DFT results

Crystal, Space group, Case, Functional, Remark, Result
CrCuAl, P4/nmm, -, HSE06, -, electronic DOS in a window of about ±0.2 eV centered on the Fermi energy 0.272 states/eV per atom
magnesium ferrite (MgFe2O4), #10, "Mn dopant on a Fe site (MnFe), 1 out of 8", r2SCAN, doubtful: it includes the strain energy of another functional's geometry, energy of substitution -0.2 eV
TaRh, #51, -, SevenNet-0 (machine-learned potential), without LO-TO splitting, top zone-centre optical mode 152 1/cm
La2Ir3CuAl4, #21, -, PBEsol, -, electronic DOS in a window of about ±0.4 eV centered on the Fermi energy 0.686 states/eV per atom